Within HSE06, monoclinic (P21/c) ZrO2 with Ge on 12.5% of the cation sites (stress-free, one quasi-random Zr28Ge4O64 cell) (remark: not checked against measurements; the monoclinic phase is strongly distorted) is found to have a computed band gap E_g (counting any defect levels) of 5.18 eV. AlN (wurtzite), Y content 8.33% of cation sites (stress-free, single Al44Y4N48 special quasirandom structure, lowest-barrier path found without constraints for polarization reversal in 48 formula units) was studied in HSE06 on r2SCAN+rVV10 geometries, where its computed band gap E_g (at the transition state) equals 4.60 eV. Within HSE06 on r2SCAN+rVV10 geometries, rutile-phase TiO2 ((001) epitaxial film at a biaxial misfit strain of -2%, P42/mnm phase) (remark: not checked against measurements) is found to have a computed band gap E_g of 3.45 eV. perovskite-phase BaTiO3 with Ca occupying 6 of the Ba sites in 8 formula units (single SQS, zero stress, space group P42mc) was studied in DD-PBE0 on r2SCAN+rVV10 geometries (remark: not checked against measurements), where its computed band gap E_g equals 3.72 eV. Within HSE06 on r2SCAN+rVV10 geometries, polar orthorhombic (Pca21) HfO2 with Ca on 3.12% of the cation sites and compensating vacancies on 1.56% of the O sites ((001) layer under equibiaxial strain of +1%, one Hf31CaO63 special quasi-random cell, domain-wall-free polarization reversal through the tetragonal phase) (remark: the tetragonal structure is no minimum here, so the path may pass by others) is found to have a computed band gap E_g (at the transition state) of 5.68 eV. tetragonal (P42/nmc) HfO2 with Gd on 12.5% of the cation sites and Ta on 12.5% of the cation sites (stress-free, one quasi-random Hf24Gd4Ta4O64 cell) was studied in r2SCAN (remark: not checked against measurements; the tetragonal cell has distorted in this method; 4f levels left out), where its computed band gap E_g (counting any defect levels) equals 4.23 eV. the 180° domain wall on (10-10) in wurtzite CuI (the zigzag inversion boundary IDB*, at +3% biaxial strain across the polar axis) was studied in HSE06 on r2SCAN+rVV10 geometries (remark: not checked against measurements; small changes of the gap are unreliable), where its computed band gap E_g (of a single domain, on the supercell's k-mesh) equals 2.60 eV, its computed band gap E_g (with the walls, on the supercell's k-mesh) equals 2.57 eV, its valence-band edge shift with respect to the single domain equals -0.04 eV and its conduction band edge energy referenced to the single-domain conduction band edge equals -0.07 eV. TiO2:In,Sb (rutile, 1 In_Ti + 1 Sb_Ti in 8 f.u.) (most stable configuration found, cell and ions fully relaxed, Cm symmetry) was studied in r2SCAN+rVV10 (remark: not checked against measurements), where its computed band gap E_g equals 2.35 eV. Within LDA, wurtzite AlN co-doped with Be (8.33% of cation sites) and Ge (8.33% of cation sites) (zero external stress, random alloy modelled by one Al40Be4Ge4N48 SQS) (remark: the same calculation in HSE06 missed its lab check) is found to have a computed band gap E_g (counting any defect levels) of 3.42 eV. sphalerite-structure GaN:(Zn,Hf) with 16.7 at.% Zn and 16.7 at.% Hf relative to all cations (zero external stress, random alloy modelled by one Ga32Zn8Hf8N48 SQS) was studied in PBEsol (remark: the same calculation in HSE06 missed its lab check), where its computed band gap E_g (counting any defect levels) equals 1.52 eV. Al-doped monoclinic HfO2 (P21/c) with Al on 12.5% of cation sites and charge-compensating vacancies on 3.12% of O sites (in-plane cell vectors of the polar phase's (001) plane scaled by +2% biaxial strain, own orientation of lowest energy, one special quasi-random Hf28Al4O62 cell) was studied in PBEsol (remark: not checked against measurements), where its computed band gap E_g (counting any defect levels) equals 3.74 eV. Within HSE06 on r2SCAN+rVV10 geometries, rock-salt GaN doped with 16.7 at.% Dy (cation basis) (zero external stress, random alloy modelled by one Ga40Dy8N48 SQS) (remark: this method missed its lab check; 4f levels left out) is found to have a computed band gap E_g (counting any defect levels) of 2.40 eV.